* regular Si-O bond near the interface of nitrided SiO2 on Si(001), 0.9 Å into the amorphous SiO2 from interface 1, total charge 0, reaction: among the atoms of Si-O + H2, a step that breaks H-H and forms Si-H and O-H: r2SCAN meta-GGA (remark: one path at one site in one model; not checked against measurements) reaction energy (final less initial state) 2.34 eV